Calculated properties

Task: estimate the vdW-DF result for the Nb_Ta (q = 0) defect in NbTa2HfC4 (space group C2/m) (32-atom host supercell, chemical potentials taken from the elemental phases) (remark: doubtful: it includes the strain energy of another functional's geometry).
Answer: formation energy 0.17 eV

Task: estimate the SCAN result for the Li_i (q = 0) defect in open-framework Si (Si24) (space group Cmcm) (36-atom host supercell, chemical potentials taken from the elemental phases) (remark: doubtful: it includes the strain energy of another functional's geometry).
Answer: formation energy -0.21 eV

Task: estimate the PET-OMat-S (machine-learned potential) result for the Hf_i (q = 0) defect in Zr4HfC2N3 (space group C2/m) (30-atom host supercell, chemical potentials taken from the elemental phases).
Answer: formation energy 8.69 eV

Q: What does DFT-PBE give for a neutral S vacancy (site 2 of 2) in PbAl2S4 (space group Cccm) (28-atom cell, from the pure elements) (remark: doubtful: it includes the strain energy of another functional's geometry)?
A: The formation energy is 3.17 eV.

Task: estimate the DFT (LDA) result for the V_Pt (q = 0) defect in L11 PdPt (32-atom host supercell, Pd-rich regime) (remark: doubtful: it includes the strain energy of another functional's geometry).
Answer: formation energy 1.69 eV

Task: estimate the DFT-PBEsol result for the V_Ge (q = 0) defect (site 5 of 6) in Ge6S2SeTe3 (space group P1) (24-atom host supercell, chemical potentials taken from the elemental phases).
Answer: formation energy 0.65 eV

Q: What does DFT-PBE give for the Ni_Al (q = 0) defect in Al2NiRu (space group P4/mmm) (32-atom host supercell, chemical potentials taken from the elemental phases) (remark: doubtful: it includes the strain energy of another functional's geometry)?
A: The formation energy is 1.57 eV.

Task: estimate the DFT-PBEsol result for the V_Mg (q = 0) defect in ZnMgO2 (space group R-3m) (-1.5% equibiaxial strain in (0001) ∥ cubic {111}, supercell size: 28 atoms, pure elemental reservoirs).
Answer: formation energy 7.10 eV

Q: What does DFT (r2SCAN) give for the Cu_Ga (q = 0) defect in θ-Ga2Cu (24-atom host supercell, Cu-rich regime)?
A: The formation energy is 0.14 eV.

Task: estimate the DFT-PBE result for a neutral Sn vacancy (site 2 of 2) in SnSi2 (space group P3m1) (24-atom cell, Si-rich) (remark: doubtful).
Answer: formation energy 3.38 eV

Task: estimate the r2SCAN+rVV10 result for the Al_In (q = 0) defect in AlGaIn2O6 (space group P-6m2) (30-atom host supercell, chemical potentials taken from the elemental phases) (remark: doubtful: it includes the strain energy of another functional's geometry).
Answer: formation energy -2.47 eV

Task: estimate the DFT-PBEsol result for the V_Sb (q = 0) defect (site 2 of 3) in GaIn3PSb3 (space group Pmm2) (32-atom host supercell, chemical potentials taken from the elemental phases) (remark: doubtful: it includes the strain energy of another functional's geometry).
Answer: formation energy 2.22 eV

Task: estimate the r2SCAN+rVV10 result for the Ta_Hf (q = 0) defect in NbTaHfC3 (space group P3m1) (24-atom host supercell, chemical potentials taken from the elemental phases) (remark: doubtful: it includes the strain energy of another functional's geometry).
Answer: formation energy 1.08 eV

Task: estimate the MACE-MPA-0 (machine-learned potential) result for the W_Al (q = 0) defect (next to 8 Al, 2 Mo and 2 W) in Al12MoWTi2 (space group I4/mmm) (32-atom host supercell, chemical potentials taken from the elemental phases).
Answer: formation energy 1.58 eV

Q: What does DFT-PBEsol give for a neutral Te vacancy in Zn2SeTe (space group P-4m2) (32-atom cell, from the pure elements)?
A: The formation energy is 2.84 eV.

Q: What does optB88-vdW give for the V_Se (q = 0) defect (next to 3 Ta) in MoTaSe4 (space group P-6m2) (24-atom host supercell, chemical potentials taken from the elemental phases) (remark: doubtful: it includes the strain energy of another functional's geometry)?
A: The formation energy is 2.52 eV.

Task: estimate the PET-OMat-S (machine-learned potential) result for the V_S (q = 0) defect (site 4 of 5) in a sheet of Hf3S5Te (27-atom host supercell, chemical potentials taken from the elemental phases).
Answer: formation energy 3.48 eV

Task: estimate the vdW-DF-cx result for the Mo_Zr (q = 0) defect in C15 Mo2Zr (space group Fd-3m) (24-atom host supercell, Mo-rich regime) (remark: doubtful: it includes the strain energy of another functional's geometry).
Answer: formation energy 1.45 eV

Task: estimate the MACE-MPA-0 (machine-learned potential) result for the H_i (q = 0) defect in layered α-AlLiO2 (28-atom host supercell, chemical potentials taken from the elemental phases).
Answer: formation energy 2.20 eV

Task: estimate the DFT-PBE result for the V_In (q = 0) defect (site 4 of 4) in AlIn4P5 (space group Cm) (30-atom host supercell, chemical potentials taken from the elemental phases) (remark: doubtful: it includes the strain energy of another functional's geometry).
Answer: formation energy 3.92 eV

Task: estimate the MACE-MPA-0+D3(BJ) (machine-learned potential) result for the V_Se (q = 0) defect in Hf3S5Se (space group P3m1) (36-atom host supercell, chemical potentials taken from the elemental phases).
Answer: formation energy 3.10 eV

Q: What does PET-MAD-S 1.6+D3(BJ) (machine-learned potential) give for the V_W (q = 0) defect (next to 3 S and 3 Se) in W2SSe3 (space group Pmn21) (24-atom host supercell, chemical potentials taken from the elemental phases)?
A: The formation energy is 4.66 eV.

Q: What does LAK give for the O_i (q = 0) defect in InGa2N3 (space group P-3m1) (24-atom host supercell, chemical potentials taken from the elemental phases) (remark: doubtful: it includes the strain energy of another functional's geometry)?
A: The formation energy is 1.66 eV.

Q: What does LAK give for the V_Ti (q = 0) defect (site 1 of 2) in Ti3ZrSi8 (space group Cm) (24-atom host supercell, chemical potentials taken from the elemental phases) (remark: doubtful: it includes the strain energy of another functional's geometry)?
A: The formation energy is 3.59 eV.

Q: What does SevenNet-l3i5 (machine-learned potential) give for the V_Cl (q = 0) defect in hexagonal MgCsCl3 (space group P63/mmc) (30-atom host supercell, chemical potentials taken from the elemental phases)?
A: The formation energy is 2.49 eV.

Q: What does MACE-MPA-0 (machine-learned potential) give for the N_C (q = 0) defect in Na5C3N6 (space group Im-3m) (28-atom host supercell, chemical potentials taken from the elemental phases)?
A: The formation energy is -0.29 eV.

Q: What does DFT-PBE give for the V_N (q = 0) defect (site 4 of 4) in NbTaAl2N4O2 (space group P1) (30-atom host supercell, chemical potentials taken from the elemental phases)?
A: The formation energy is 4.00 eV.

Q: What does DFT-PBE give for the V_O (q = 0) defect (next to 1 Ge and 2 Si) in SnGeSi2O8 (space group Cmm2) (24-atom host supercell, chemical potentials taken from the elemental phases) (remark: doubtful: it includes the strain energy of another functional's geometry)?
A: The formation energy is 4.17 eV.

Task: estimate the PW91 result for the V_Ga (q = 0) defect in InGaAsBi (space group R3m) (28-atom host supercell, chemical potentials taken from the elemental phases) (remark: doubtful: it includes the strain energy of another functional's geometry).
Answer: formation energy 1.37 eV

Task: estimate the SCAN result for the Ta_Al (q = 0) defect (site 2 of 6) in Al12NbTa2Ti (space group Pmmm) (32-atom host supercell, chemical potentials taken from the elemental phases) (remark: doubtful: it includes the strain energy of another functional's geometry).
Answer: formation energy 0.82 eV

Q: What does PET-OMat-S+D3(BJ) (machine-learned potential) give for the V_Cd (q = 0) defect (site 2 of 2) in Zn2Cd2S3Se (space group P3m1) (32-atom host supercell, chemical potentials taken from the elemental phases)?
A: The formation energy is 3.58 eV.

Q: What does DFT-PBEsol give for the Cd_Te (q = 0) defect (site 2 of 3) in Hg5CdTe6 (space group P31m) (36-atom host supercell, chemical potentials taken from the elemental phases) (remark: doubtful)?
A: The formation energy is 1.69 eV.